According to MACE-MPA-0 (machine-learned potential), CuZr [Pm-3m] (remark: without LO-TO splitting) has a highest phonon wavenumber at q = 0 (without LO–TO splitting) of 133 1/cm.

At the RPA@PBEsol level, intermetallic Cu2Ag [No. 139] (remark: doubtful: it includes the strain energy of another functional's geometry) shows an E_f of 0.07 eV/atom.

According to GGA-PBEsol, ScNbO4 [Cmmm] (+0.8% uniaxial strain along [100]) has a reciprocal of the direction-averaged inverse hole effective mass of 2.124 m_0, a strain energy per atom of 0.893 meV per atom and an applied uniaxial stress (σ > 0 for tension) of 3.379 GPa.

According to rev-vdW-DF2, Sr2CaMgCu4Sb4 [No. 12] has a near-Fermi-level density of states (DOS, window half-width ≈ 0.4 eV) of 0.121 states/eV per atom.

At the r²SCAN+D3(BJ) level, C2Br3N [P21/c] (at 1.5 GPa) shows a cell volume per atom of 22.9 Å³/atom.

At the SevenNet-l3i5 (machine-learned potential) level, yttrium copper oxide (YCuO3) [No. 167] (biaxial ε∥ = +0.8%, (0001) plane) shows a strain energy per atom of 1.321 meV per atom and an average in-plane stress (tensile positive) of 2.404 GPa.

At the G0W0+BSE level, Ge3Si3N8 [R3] (-1.5% biaxial strain in the (0001) plane) shows a refractive index at 589 nm including excitonic effects of 2.235.

According to r2SCAN meta-GGA, TbRu2CP [No. 63] has a net magnetic moment μ of 1.21 μB per atom.

According to r²SCAN+rVV10, palladium lead iodide (PdPbI6) [No. 166] has a cell volume per atom of 40.7 Å³/atom.

At the HSE06 hybrid DFT level, MgSnPAs [No. 24] shows an E_f of -0.39 eV/atom.

According to TPSS, magnesium zinc mercury arsenide (Mg4ZnHgAs4) [No. 156] (under uniaxial strain of -4.5% in the [0001] direction, other dimensions fixed) has a calculated band-gap energy of 0.22 eV.

According to HSE06 hybrid DFT, Ga4B3As7 [No. 160] (biaxial ε∥ = -2%, (0001) plane) has a calculated band-gap energy of 0.97 eV.